First-principles data

DFT-PBEsol predicts that a single Ru adatom at a B step (with a triangular microfacet) of Ru(0001), with In in every third edge site (remark: the adatom is metastable, as it's lower once it enters or rearranges the surface; functionals disagree on its spin; the added element's arrangement is assumed) has a step-foot site energy referenced to the terrace of -0.617 eV.

DFT-PBEsol gives a lone rhodium adatom at a B step on Rh(111) whose edge has indium in every second site (remark: the adatom is metastable, as it's lower once it enters or rearranges the surface; the added element's arrangement is assumed) a step-foot site energy referenced to the terrace of -0.986 eV.

r2SCAN+rVV10 gives a single Cu adatom at an Al-substituted A-type step of Cu(111), with every second edge atom replaced by Al (remark: the added element's arrangement is assumed) a step-foot site energy referenced to the terrace of -0.765 eV.